Simulation summary

Fe2 Mn1 Ni1 (P3m1), (11-20) surface plane, 4.9-Å-thick slab by HSE => work function 3.87 eV
Cu1 Nb2, film, in (001) orientation,, with a thickness of about 9 Å by HSE => work function 3.46 eV
MnAl5 (P-62m), (10-10) surface, 12.1 Å film by GGA-PBEsol => work function 3.81 eV
Al, film, in (001) orientation,, approx. thickness 12 Å, Nb instead of the outermost Al by r²SCAN => work function 5.02 eV
Mn3Sb, (111) film, about 9 Å thick, with Ni for the outermost Mn by r²SCAN (remark: doubtful) => work function 4.43 eV
Bi1 La2 Rh2 (P4/mbm), (100) surface plane, 3.8-Å-thick slab by GGA-PBEsol => work function 2.61 eV
orthorhombic Cu2GeSe3 (Imm2), (010) surface plane, 17.5-Å-thick slab by GGA-PBEsol => work function 4.79 eV
Mg2 Pd3 Sn3 (P6_3/mcm), (11-20) surface plane, 7.9-Å-thick slab by HSE => work function 4.64 eV
O6 Ru2 Sr1 (P-31m), (10-11) surface plane, 13.5-Å-thick slab by DFT-LDA => work function 4.99 eV
Fe1 Ni3 Pt4 (I4/mmm), (100) surface plane, 7.6-Å-thick slab by GGA-PBEsol => work function 5.32 eV
Cu2 Ga1 Mg3 Y3 (P-62m), (10-10) surface plane, 6.4-Å-thick slab by r²SCAN => work function 3.06 eV
As1 C2 Ge1 Zr4 (P-6m2), (11-20) surface plane, 5.0-Å-thick slab by r²SCAN+D3(BJ) => work function 3.45 eV